Computed values

With r2SCAN+rVV10, we obtain for the Pd(111)/Ta2C(01−12) (anti-CdI2 type) interface a film–substrate separation of 1.79 angstrom.
Calculations on the Au(111)/BeO(10−10) (wurtzite type) interface with r2SCAN+rVV10 yield a film–substrate separation of 2.69 angstrom.
Calculations on Rh(111) on Al2O3(100) (β-gallia structure) with r2SCAN+rVV10 yield a film–substrate separation of 2.43 angstrom.
With r2SCAN+rVV10, we obtain for the In(101)/Sc2Si2O7(110) (thortveitite type) interface a film–substrate separation of 2.60 angstrom.
Calculations on the Pd(111)/Si2N2O(110) (sinoite type) interface with r2SCAN+rVV10 yield a film–substrate separation of 1.81 angstrom.
With r2SCAN+rVV10, we obtain for the Bi(0001)/ZrO2(110) (polar orthorhombic hafnia structure) interface a film–substrate separation of 2.35 angstrom.
Calculations on Fe(110) on V2O5(001) (shcherbinaite structure) with r2SCAN+rVV10 yield a film–substrate separation of 1.25 angstrom.
With r2SCAN+rVV10, we obtain for the Ru(0001)/MgWO4(010) (wolframite type) interface a film–substrate separation of 2.04 angstrom.
Calculations on the Mo(110)/La2O3(0001) (A-type sesquioxide type) interface with r2SCAN+rVV10 yield a film–substrate separation of 1.52 angstrom.
Calculations on Cd(0001) on Li2O(110) (antifluorite structure) with r2SCAN+rVV10 yield a film–substrate separation of 2.62 angstrom.
With r2SCAN+rVV10, we obtain for Pt(111) on SnO2-ended BaSnO3(001) (cubic perovskite structure) a film–substrate separation of 2.15 angstrom.
Calculations on the Zn(0001)/MgF2(110) (rutile type) interface with r2SCAN+rVV10 yield a film–substrate separation of 2.54 angstrom.
With r2SCAN+rVV10, we obtain for the Zn(0001)/Y2O3(110) (bixbyite type) interface a film–substrate separation of 2.48 angstrom.
With r2SCAN+rVV10, we obtain for the Ir(111)/SiO2(110) (rutile structure) interface a film–substrate separation of 2.07 angstrom.
With r2SCAN+rVV10, we obtain for the Al(111)/TiN(001) (rock salt type) interface a film–substrate separation of 2.43 angstrom.
With r2SCAN+rVV10, we obtain for Co(0001) on MoB2(01−12) (rhombohedral MoB2 structure) a film–substrate separation of 1.65 angstrom.
With r2SCAN+rVV10, we obtain for the In(101)/PbWO4(001) (scheelite type) interface a film–substrate separation of 2.61 angstrom.
Calculations on Ga(010) on PtSi(011) (MnP structure) with r2SCAN+rVV10 yield a film–substrate separation of 1.75 angstrom.
With r2SCAN+rVV10, we obtain for Au(111) on NaCl(110) (rock salt structure) a film–substrate separation of 2.88 angstrom.
Calculations on the Al3Sc(111)/IrO2(110) (rutile type) interface with r2SCAN+rVV10 yield a film–substrate separation of 0.95 angstrom.
With r2SCAN+rVV10, we obtain for the Ru(0001)/SiO2(101) (α-cristobalite structure) interface a film–substrate separation of 2.27 angstrom.
With r2SCAN+rVV10, we obtain for the TiN(001)/NaF(001) (rock salt type) interface a film–substrate separation of 2.37 angstrom.
With r2SCAN+rVV10, we obtain for the CuZn(110)/BaO-ended BaZrO3(001) (cubic perovskite type) interface a film–substrate separation of 2.89 angstrom.
Calculations on the Pt3Sn(111)/BeO(10−10) (wurtzite type) interface with r2SCAN+rVV10 yield a film–substrate separation of 2.48 angstrom.